Computed values

[DFT (PBEsol)] Cu₃SbTe₄ (Pmn2₁, orthorhombic): cell volume per atom = 27.1 A^3/atom